{"compound": "trigonal cesium rubidium sodium arsenide (Cs2RbNa15As6)", "space_group": "P31m, #157", "method": "r2SCAN", "mass density [g/cm3]": 2.655, "avg. NN distance rNN [Å]": 3.022, "a [Å]": 8.754, "unit cell dimension c [Å]": 10.80, "average nearest-neighbor distance around Rb (CN = 11) [Å]": 3.789, "average nearest-neighbor distance around Cs (CN = 11) [Å]": 3.824}
{"compound": "orthorhombic Pt5Cu7 intermetallic", "space_group": "Cmmm, #65", "method": "r2SCAN", "mass density [g/cm3]": 14.79, "avg. NN distance rNN [Å]": 2.590, "a [Å]": 5.315, "unit-cell edge length b [Å]": 15.99, "unit cell dimension c [Å]": 3.752, "average nearest-neighbor distance around Pt (CN = 12) [Å]": 2.681}
{"compound": "Rb6Na2Au4Bi3Sb", "space_group": "Cm", "method": "HSE06", "mass density [g/cm3]": 5.915, "avg. NN distance rNN [Å]": 3.158, "a [Å]": 12.97, "unit-cell edge length b [Å]": 13.50, "unit cell dimension c [Å]": 8.023, "conventional unit cell angle β [°]": 123.1}
{"compound": "orthorhombic ordered Si0.75Ge0.25C", "space_group": "Amm2, #38", "method": "r2SCAN", "mass density [g/cm3]": 3.806, "avg. NN distance rNN [Å]": 1.878, "a [Å]": 3.112, "unit-cell edge length b [Å]": 7.514, "unit cell dimension c [Å]": 7.648, "average nearest-neighbor distance around Si (CN = 4) [Å]": 1.891}